First-principles data

Within DFT-r2SCAN, a-Ni0.56Fe0.29Zr0.15 (remark: a learned potential made the glass) is found to have a density of 8.196 g/cm³, a mean coordination of 12.4, a mean bond length of 2.620 Å and a formation energy of -0.107 eV/atom. Within r2SCAN+rVV10, non-crystalline aluminum lanthanum hafnium oxynitride (Al0.37La0.33Hf0.3O0.708N0.628) (remark: a learned potential made the glass) is found to have a density of 6.412 g/cm³, a Young's modulus of 116 GPa, a mean coordination of the cations of 5.24, a mean bond length of 2.206 Å and a formation energy of -2.55 eV/atom. non-crystalline As0.43Se0.39Sb0.18 was studied in r2SCAN+rVV10 (remark: a learned potential made the glass), where its density equals 4.941 g/cm³, its Young's modulus equals 20.3 GPa, its mean coordination equals 2.66, its mean bond length equals 2.546 Å and its formation energy equals -0.0260 eV/atom. Within r2SCAN+rVV10, non-crystalline hafnium lanthanum yttrium oxynitride (Hf0.82La0.1Y0.08O1.12N0.527) (remark: a learned potential made the glass) is found to have a density of 9.088 g/cm³, a Young's modulus of 146 GPa, a mean coordination of the cations of 6.08, a mean bond length of 2.193 Å and a formation energy of -3.07 eV/atom. non-crystalline B0.44Ge0.36Si0.2O1.78 was studied in r2SCAN+rVV10 (remark: a learned potential made the glass), where its density equals 2.682 g/cm³, its Young's modulus equals 37.0 GPa, its mean coordination of the cations equals 3.57, its mean bond length equals 1.579 Å and its formation energy equals -2.29 eV/atom. non-crystalline Si0.65Mg0.28Zr0.07O1.72 was studied in r2SCAN+rVV10 (remark: a learned potential made the glass), where its density equals 2.740 g/cm³, its Young's modulus equals 80.5 GPa, its mean coordination of the cations equals 4.34, its mean bond length equals 1.791 Å and its formation energy equals -3.00 eV/atom. Within r2SCAN+rVV10, non-crystalline AlBiOx (Al:Bi = 65:35) (remark: a learned potential made the glass) is found to have a density of 5.730 g/cm³, a Young's modulus of 95.8 GPa, a mean coordination of the cations of 4.82, a mean bond length of 2.009 Å and a formation energy of -2.55 eV/atom. non-crystalline aluminum silicon hafnium lanthanum oxynitride (Al0.7Si0.14Hf0.09La0.07O1.256N0.239) was studied in r2SCAN+rVV10 (remark: a learned potential made the glass), where its density equals 4.091 g/cm³, its Young's modulus equals 149 GPa, its mean coordination of the cations equals 4.67, its mean bond length equals 1.915 Å and its formation energy equals -2.95 eV/atom. non-crystalline gallium indium zinc oxide (In/(Ga+In+Zn) = 0.34, Zn/(Ga+In+Zn) = 0.28) was studied in r2SCAN+rVV10 (remark: a learned potential made the glass), where its density equals 5.835 g/cm³, its Young's modulus equals 98.5 GPa, its mean coordination of the cations equals 4.72, its mean bond length equals 2.010 Å and its formation energy equals -1.80 eV/atom. Within DFT-r2SCAN, a-Fe0.7P0.24Ta0.06 (remark: a learned potential made the glass) is found to have a density of 7.871 g/cm³, a mean coordination of 12.0, a mean bond length of 2.579 Å and a formation energy of -0.159 eV/atom. Within r2SCAN+rVV10, non-crystalline Te0.56S0.2Ag0.15Ge0.09 (remark: a learned potential made the glass) is found to have a density of 5.629 g/cm³, a Young's modulus of 26.0 GPa, a mean coordination of 3.20, a mean bond length of 2.710 Å and a formation energy of 0.0101 eV/atom. Within r2SCAN+rVV10, non-crystalline Hf0.72Si0.23Nb0.05O2.02 (remark: a learned potential made the glass) is found to have a density of 7.416 g/cm³, a Young's modulus of 127 GPa, a mean coordination of the cations of 5.74, a mean bond length of 2.022 Å and a formation energy of -3.48 eV/atom.